First-principles data

With r²SCAN + transition-state theory, we obtain for an O vacancy in amorphous In-Ga-Zn oxide (In:Ga:Zn = 4:2:3) (168-atom sample no. 5) (remark: a learned potential made the glass; not checked against measurements) a log10 D (cm²/s) at 100 °C, EF at the CBM, with trapping in charge state 0 of -20.8, a log10 D (cm²/s) at 200 °C, EF at the CBM, with trapping in charge state 0 of -16.8, a log10 D (cm²/s) at 300 °C, EF at the CBM, with trapping in charge state 0 of -14.1 and a log10 D (cm²/s) at 400 °C, EF at the CBM, with trapping in charge state 0 of -12.2.
Calculations on a Zn atom (bonded to 4 O; 3.48 Å from the defect) at an O vacancy (charge +2; the missing O was bonded to 2 Ga and 1 Zn; nearest metals Ga at 1.8 Å, Zn at 2.0 Å, Ga at 2.7 Å, Zn at 3.0 Å and Zn at 3.5 Å) in amorphous 1:3:6 indium-gallium-zinc oxide with HSE06 on r²SCAN geometries (remark: such values missed their lab check; a learned potential made the glass; includes a lasting rearrangement of the glass; the sign means little, as η is near 1) yield a ⁶⁷Zn quadrupole coupling C_Q (eQV_zz/h) of 21.4 MHz.
Calculations on Si at the Ga position in monoclinic gallium sesquioxide (charge +1, on the Ga site with 4 O at 1.84 to 1.87 Å, atom: O with 1 Si at 1.66 Å and 1 Ga at 2.07 Å, 1.7 Å from the defect) with DFT-r2SCAN yield a ground-state partial charge on oxygen from Bader analysis of -1.51 e and a change in O Bader charge relative to the perfect crystal of -0.20 e.
Calculations on the (3 3 -2) facet of wolfram (space group Im-3m) (unreconstructed (110) vicinal) with RPBE on rescaled PBEsol geometries (remark: not checked against measurements) yield a work function φ of 4.07 eV.
Calculations on an H atom (neighbours Zn at 1.64 Å (which has 4 O), Ga at 1.70 Å (3 O); nearest O at 2.50 and 2.50 Å) at an O vacancy holding one H (charge -1; as H on metal; the missing O was bonded to 2 Ga and 1 Zn; nearest metals Ga at 1.2 Å, Ga at 1.8 Å, Zn at 2.5 Å, Ga at 3.3 Å and Ga at 3.3 Å) in Ga-Zn-O in the amorphous phase (Ga:Zn at. ratio 5:1) with DFT-r2SCAN (remark: such values missed their lab check, which had only other elements; a learned potential made the glass; metals trap two of the electrons, and in HSE06 such forms are almost never as stable as charge +1) yield a C_Q(²H) of 0.085 MHz and a quadrupole asymmetry parameter η of 0.17.
Calculations on the ionizing collision of an electron with a free IrOF2 molecule producing IrOF + F⁺ + 2e with PBE0-D3(BJ)//ωB97X-D3(BJ) (remark: not checked against measurements) yield a thermochemical onset at 0 K of 20.78 eV.
With DD-PBE0, we obtain for the nitrogen-on-oxygen substitutional defect in amorphous indium-gallium-zinc oxide (In:Ga:Zn molar ratio of 1:3:2) (at the position of a host O atom formerly bound to Ga (1.87 Å), Ga (1.87 Å) and Ga (1.88 Å)) (remark: a learned potential made the glass; not checked against measurements, and a related check on crystals missed; a single hole may be bound too weakly; one site in one model) a (0/+) CTL below the CBM of 2.34 eV, a (-/0) CTL below the CBM of 1.50 eV, a (0/+) CTL above the VBM of 1.74 eV and a (-/0) CTL above the VBM of 2.58 eV.
With DFT-r2SCAN, we obtain for TiCuGe (space group Pnma) (r2SCAN structure, axes b < a < c) a ballistic conductance per unit area across the (001) plane of 0.323 ×10¹⁵ S/m², a ballistic conductance per unit area across the (100) plane of 0.474 ×10¹⁵ S/m², a ballistic conductance per unit area across the (010) plane of 0.334 ×10¹⁵ S/m², a ballistic conductance per unit area across the (110) plane of 0.365 ×10¹⁵ S/m², a ballistic conductance per unit area across the (101) plane of 0.439 ×10¹⁵ S/m² and a ballistic conductance per unit area across the (011) plane of 0.331 ×10¹⁵ S/m².
Calculations on grain-boundary Mn in fcc Cu (Σ19 symmetric tilt, (331) plane, [1-10] axis) (X_Cu substitutional at the GB, distance to GB plane 1.8 Å, one X atom per 1.11 nm²) with DFT-r2SCAN (remark: this method missed its lab check) yield an impurity segregation energy with respect to the substitutional position in bulk Cu (negative = attractive) of 0.03 eV.
With r²SCAN-D4//ωB97X-D3(BJ), we obtain for the gas-phase dissociative ionization e⁻ + SeHMe → SeH⁺ + CH3 + 2 e⁻ (remark: not checked against measurements) a thermochemical onset at 0 K of 12.30 eV.
With transition-state theory on optB88-vdW//r²SCAN+rVV10, we obtain for the reaction N-H* + HfCp(NMe2)3 → N-Hf(C5H5)(NMe2)2* + HNMe2 (HfCp(NMe2)3 = (cyclopentadienyl)tris(dimethylamido)hafnium) at a full inhibitor layer of benzotriazole (bound by benzotriazole + NH2* → C6H4N3* + NH3; 3.4 per nm²) on NH2/NH-terminated amorphous Si3N4 (4.3 NH2/nm², 4.3 NH/nm²) (A = 1.16 nm², P = 10 Pa) (remark: not checked against measurements; from a constrained structure, not a true saddle; its edge-sharing tetrahedra may be unusually reactive; one patch of a glass that a learned potential made; the slab has a lower form; with estimated vibrations) a log10 of the first-order rate constant for reaction of the adsorbed species, in s⁻¹, at 250 °C of -42.5.
With PBE0-D3(BJ)//ωB97X-D3(BJ), we obtain for the gas-phase dissociation Se(NH2)(OiPr) → Se(OiPr) + NH2 (remark: not checked against measurements) a BDE at 0 K of 2.52 eV.